First-principles data

SevenNet-l3i5 (machine-learned potential) run on InYOSe₂ (space group P4/nmm, tetragonal) finished: lowest optical phonon at the zone centre (negative if imaginary) = 19.83 cm⁻¹
PBEsol run on Ga₂PtRh₃ (space group P2/m, monoclinic), (001) biaxial strain, ε = +3% finished: volume = 14.3 Å³ per atom
PET-MAD-S 1.6 (machine-learned potential) run on Li2InAlSe2S2 (space group C2) finished: bulk modulus = 43 GPa
r2SCAN+rVV10 run on SnHgK₂Se₄ (space group I-42m, tetragonal), (001) biaxial strain, ε = +1.5% finished: energy relative to the unstrained cell = 1.952 meV/atom, mean in-plane stress, positive in tension = 0.766 GPa
PET-OMAD-S (machine-learned potential) run on TiAlSi (space group Cmcm) (remark: without LO-TO splitting) finished: top optical phonon = 405 cm⁻¹
PBEsol run on Cs2Pb2I2Cl3Br (space group Amm2) finished: lowest optical phonon at the zone centre (negative if imaginary) = 12.33 cm⁻¹
SCAN run on AgCuSr₂P₂ (space group P-6m2, hexagonal) (remark: doubtful: it includes the strain energy of another functional's geometry) finished: energy of formation = -0.89 eV per atom
revTPSS run on D022 NbAl3 (space group I4/mmm), -1.5% uniaxial strain along [100] finished: density of states within about 0.2 eV of the Fermi level = 0.157 states/eV per atom, mean Fermi velocity = 2.962 10⁵ m/s, energy relative to the unstrained cell = 2.473 meV/atom, uniaxial stress, positive in tension = -3.297 GPa
PBEsol run on AlHg₃La (space group I4mm, tetragonal), +1% biaxial strain parallel to (001), zero out-of-plane strain finished: density of states within about 0.2 eV of the Fermi level = 0.428 states/eV per atom, energy relative to the unstrained cell = 2.252 meV/atom, mean in-plane stress, positive in tension = 1.504 GPa
r²SCAN run on Sc₄La₄SeS (space group C2/m, monoclinic) finished: volume = 28.1 Å³ per atom
PBEsol run on ferroelectric TaLiO₃ (space group R3c, rhombohedral) finished: lowest optical phonon at the zone centre (negative if imaginary) = 138.5 cm⁻¹, mean electronic relative permittivity = 5.101, long-wavelength refractive index (mean over directions) = 2.258, birefringence (extraordinary less ordinary index) = 0.024 [expt.: electronic permittivity 4.73 (single crystal, at 500 nm, in the basal plane, square of index near 500 nm, not long-wavelength limit), refractive index 2.1834 (single crystal, at 600 nm), size of the birefringence 0.002 (at 632.8 nm)]
rev-vdW-DF2 run on ZnRh₃ (space group Pmmm, orthorhombic) finished: volume = 13.8 Å³ per atom
PET-OMAD-S (machine-learned potential) run on Na2PbSe2 (space group P-3m1) finished: shear modulus (Hill average) = 16.85 GPa, Young's modulus (Hill average) = 43.15 GPa, elastic constant C11 = 56.54 GPa, elastic constant C12 = 22.51 GPa, elastic constant C13 = 24.33 GPa, elastic constant C33 = 42.02 GPa
MACE-MPA-0 (machine-learned potential) run on K₂O (space group Pnma, orthorhombic) finished: bulk modulus = 25 GPa
HISS run on Zn₃PbTeSe₃ (space group Pm, monoclinic) (remark: without LO-TO splitting) finished: top optical phonon = 228 cm⁻¹
r²SCAN run on MgGeS₂ (space group R-3m, rhombohedral) (remark: doubtful) finished: mean electron mass = 0.30 electron masses